gas-phase ion-pair formation e⁻ + MgCl(NMe2) → MgCl⁻ + NMe2⁺ (rearranged) + e⁻ by CCSD(T)//ωB97X-D3(BJ) (remark: not checked against measurements) -> 0 K thermochemical threshold energy 7.09 eV
boron phosphide (F-43m), tensile loading in the [111] direction, uniaxial stress state by r2SCAN meta-GGA -> true stress σ at a tensile strain of 15% 36.4 GPa, true stress σ at a tensile strain of 17.5% 35.6 GPa
ZnTe (F-43m), Mo on Zn's site, with the pure elements as reservoirs by HSE06 hybrid DFT (remark: a hybrid suits this metal reservoir poorly; not checked against measurements) -> defect formation enthalpy with the Fermi energy at midgap 3.17 eV, favoured charge state with the Fermi energy at the middle of the band gap 0.00 e, E_f(q = +2, EF = E_VBM) 2.14 eV, E_f(q = +1, EF = E_VBM) 2.36 eV, E_f(q = -1, EF = E_VBM) 5.19 eV
4H-silicon carbide (P63mc), Mn at the C position, polytype 4H, k site, charge state +1, 2 unpaired e⁻, off-site relaxation to Mn_i-V_C-like configuration by r2SCAN meta-GGA -> distance r(Mn–Si) to the 3 nearest Si atoms adjacent to Mn or to its site before relaxation 2.14 Å, Mn–Si stretching force constant for the 3 nearest Si atoms among the neighbors of Mn and of its initial site 14.9 eV/Å², shortest Mn–C distance among the neighbors of Mn and of its initial site 2.29 Å, radial force constant for the shortest Mn–C contact (counting C atoms neighbouring Mn or its unrelaxed site) 2.7 eV/Å², manganese–carbon separation (2nd–3rd closest C atoms neighbouring Mn or its initial position) 2.32 Å, k_stretch(Mn–C) for the 2nd–3rd nearest C neighbouring Mn or its starting site 2.1 eV/Å²
rearranged bare monoclinic ZrO2(001) after adsorption of 16.8 HF/nm², reaction HF(g) → HF(surface, split or whole), surface unit cell of 1.07 nm² by RPA@PBEsol//r2SCAN+rVV10 (remark: not checked against measurements; a rebuilt layer, which a real surface needn't reach) -> mean reaction energy between zero coverage and this coverage -1.29 eV
the reaction Al(dmap)Cl2* → Al(dmap)Cl* + Cl* on Al/Cu-terminated η2-CuAl(001) (axes b < c < a), dmap: 1-dimethylamino-2-propoxide by harmonic transition-state theory on optB88-vdW//rev-vdW-DF2 (remark: the same calculation in rev-vdW-DF2 missed its lab check on barriers) -> base-10 logarithm of the forward reaction rate constant in s⁻¹ at 200 °C 11.0, base-10 logarithm of the forward reaction rate constant in s⁻¹ at 300 °C 11.2, base-10 logarithm of the forward reaction rate constant in s⁻¹ at 400 °C 11.4, log10 of the reverse rate constant in s⁻¹ at 300 °C, per site at unit coverages 8.1, base-10 logarithm of the reactive sticking coefficient at 300 °C 0.0
gaseous BPhCl2, name: dichloro(phenyl)borane by G0W0@ωB97X-D3(BJ)//ωB97X-D3(BJ) -> EB of occupied level 13 (numbered from the HOMO, degenerate levels grouped) 20.0 eV
rock-salt MgO with 4 Cd for Mg in 16 formula units, one quasi-random cell, stress-free, space group P1, pseudocubic axes a ≤ b ≤ c, single domain at 0 K and fixed strain by r2SCAN+rVV10 with PBEsol's Born charges and ε∞ (remark: this method missed its lab check; r2SCAN+rVV10 misses the rise in permittivity seen in real (Be,Mg)O films) -> directionally averaged static relative permittivity εr 14.6, static κ along the a axis 14.0, static permittivity in the b direction 14.8, static dielectric constant along c 15.0
a-Al2O3 between two W(110) contacts (6.2 extra O/nm²), O atom (bonded to 2 Al at 1.77 to 1.87 Å and 1 W at 2.53 Å; bonded to the added W; 4.6 Å into the amorphous Al2O3 from the electrode's outer plane) at W on Al's site (2.4 Å into the amorphous Al2O3 from the electrode's outer plane) in a stack by LAK ΔSCF on r2SCAN geometries (remark: atoms' shifts narrowly missed their lab check; one small model of the interface; the stack has a lower, rebuilt form; includes a wider rearrangement of the stack; the shift's zero is unsure by a few tenths of an eV) -> O 1s BE shift (reference: mean peak position in defect-free amorphous Al2O3, 3–5.5 Å from the metal) -2.17 eV
Cu at the Σ7 (321)[-111] symmetric tilt grain boundary in fcc Ir, 1.21 solute atoms per nm² by r2SCAN meta-GGA (remark: this method missed its lab check) -> ΔE_seg of the lowest-energy segregation site vs. the most stable bulk Ir site (negative = favourable) -0.16 eV
cristobalite-like germanium diselenide (I-42d), Pt at the Ge position by HSE06 hybrid DFT -> r_min(Pt–Se), charge state q = +1 2.36 Å, off-centre displacement of the Pt atom at charge +1 0.22 Å, r_min(Pt–Se), charge state q = 0 2.37 Å, off-centre displacement of the Pt atom at charge 0 0.39 Å, r_min(Pt–Se), charge state q = -1 2.42 Å, off-centre displacement of the Pt atom at charge -1 0.27 Å
the reaction Sc(Me-amd)Cp2* → Sc(CH3NC(CH3)NCH2)Cp2* + H* on Al/Sc-terminated Al3Sc(111) precovered with 10.3 Sc per nm², 2.03 nm² cell, Me-amd: N,N'-dimethylacetamidinate by r2SCAN+rVV10//rev-vdW-DF2 (remark: the same calculation in rev-vdW-DF2 missed its lab check on clean surfaces' barriers; the clean surface was searched harder than the layer; it binds differently on the clean surface; further bonds break past the saddle) -> ETS(covered) − ETS(clean), both relative to the gas phase -4.20 eV